Computed values

At the rigid-ion Morse (force field) level, Zr2TiSnO8 (space group Pmma) (remark: doubtful: the cell and its end members may not have kept one structure) shows an energy relative to the composition-weighted average of ZrTiO4 and ZrSnO4 in their Pmma forms of -7.028 meV per atom.
At the MS-B86bl level, the (100) surface of HfMoN (space group P4/nmm) (9.5 Å film) shows an electron work function of 3.30 eV.